Calculated properties

1. MgP4Si2Zn (I-4): LAK density 2.76 g/cm³, energy above competing phases 11 meV/atom
2. copper chromium oxide Cu6CrO8 (Fm-3m): hybrid DFT (HSE06) theoretical least direct gap 1.52 eV